{"formula": "TbIr₂B₂(010) surface", "sg": "Fddd", "case": "9.2 Å film", "xc": "PBEsol", "surface energy [J/m2]": 2.11}
{"formula": "Sc₅AsSe₄(100) surface", "sg": "Immm", "case": "5.7 Å film", "xc": "r2SCAN", "surface energy [J/m2]": 1.03}
{"formula": "Y₃Ir(010) surface", "sg": "Pnma", "case": "13.8 Å film", "xc": "optPBE-vdW", "remark": "doubtful: it includes the strain energy of another functional's geometry", "surface energy [J/m2]": 1.05}
{"formula": "CoNi₃Cu₂(11-20) surface", "sg": "P3m1", "case": "6.2 Å film", "xc": "r²SCAN+rVV10", "remark": "doubtful: it includes the strain energy of another functional's geometry", "surface energy [J/m2]": 2.59}
{"formula": "HfZrN₂(11-20) surface", "sg": "P6₃/mmc", "case": "7.9 Å film", "xc": "GAM", "remark": "doubtful: it includes the strain energy of another functional's geometry", "surface energy [J/m2]": 2.35}
{"formula": "V₂Pt(001) surface", "sg": "Fmmm", "case": "5.9 Å film", "xc": "MEAM (force field)", "surface energy [J/m2]": 2.41}
{"formula": "TaNbNi", "sg": "Fddd", "case": "(100) surface, 7.5 Å film", "xc": "r²SCAN+SOC", "remark": "doubtful: it includes the strain energy of another functional's geometry", "surface energy [J/m2]": 2.61}
{"formula": "Ta5W4Mo", "sg": "P4/mmm", "case": "(110) surface, 9.1 Å film", "xc": "r2SCAN", "surface energy [J/m2]": 3.03}
{"formula": "TaNb2Mo3", "sg": "Pmma", "case": "(100) surface, 9.1 Å film", "xc": "r²SCAN+SOC", "remark": "doubtful: it includes the strain energy of another functional's geometry", "surface energy [J/m2]": 2.62}
{"formula": "HfVO4", "sg": "P2/c", "case": "(010) surface, 5.1 Å film", "xc": "r²SCAN+D3(BJ)-ATM", "remark": "doubtful: it includes the strain energy of another functional's geometry", "surface energy [J/m2]": 0.96}
{"formula": "Ca₂CdSbBi(100) surface", "sg": "Cmc2₁", "case": "4.7 Å film", "xc": "HISS", "remark": "doubtful: it includes the strain energy of another functional's geometry", "surface energy [J/m2]": 0.73}
{"formula": "SrPdP(100) surface", "sg": "I4₁md", "case": "8.4 Å film", "xc": "PBEsol", "surface energy [J/m2]": 1.09}
{"formula": "Zr₃GaO(100) surface", "sg": "Cmcm", "case": "6.9 Å film", "xc": "HSE06", "remark": "doubtful: it includes the strain energy of another functional's geometry", "surface energy [J/m2]": 1.96}
{"formula": "Ir₇Rh₃(010) surface", "sg": "C2/m", "case": "7.6 Å film", "xc": "PET-OMat-S (machine-learned potential)", "surface energy [J/m2]": 2.77}
{"formula": "Ta₁₂Cr(10-11) surface", "sg": "R-3m", "case": "9.2 Å film", "xc": "r²SCAN+SOC", "remark": "doubtful: it includes the strain energy of another functional's geometry", "surface energy [J/m2]": 2.60}
{"formula": "TaNb2Mo5", "sg": "I4/mmm", "case": "(100) surface, 9.0 Å film", "xc": "HSE12s", "remark": "doubtful: it includes the strain energy of another functional's geometry", "surface energy [J/m2]": 3.05}
{"formula": "ScNi₂Cu₄(101) surface", "sg": "I4/mmm", "case": "3.7 Å film", "xc": "LDA", "remark": "doubtful: it includes the strain energy of another functional's geometry", "surface energy [J/m2]": 2.22}
{"formula": "Ti₄RuPd(110) surface", "sg": "P4/mmm", "case": "4.3 Å film", "xc": "r2SCAN", "surface energy [J/m2]": 2.14}
{"formula": "TlCdSbCl₆(11-20) surface", "sg": "P312", "case": "10.2 Å film", "xc": "HSE06", "surface energy [J/m2]": 0.09}
{"formula": "La₄RuIr(100) surface", "sg": "Cmmm", "case": "4.7 Å film", "xc": "PBEsol", "surface energy [J/m2]": 0.87}
{"formula": "Pd₃Au₄Cu(010) surface", "sg": "C2/m", "case": "8.0 Å film", "xc": "HISS", "remark": "doubtful: it includes the strain energy of another functional's geometry", "surface energy [J/m2]": 1.25}
{"formula": "Fe₂IrRh₆(100) surface", "sg": "C2/m", "case": "12.4 Å film", "xc": "PBEsol", "surface energy [J/m2]": 2.64}
{"formula": "KBiSTe(11-20) surface", "sg": "R3m", "case": "8.6 Å film", "xc": "PBEsol", "surface energy [J/m2]": 0.33}
{"formula": "UPAs(100) surface", "sg": "P4/nmm", "case": "9.5 Å film", "xc": "r2SCAN", "remark": "doubtful: it includes the strain energy of another functional's geometry", "surface energy [J/m2]": 1.30}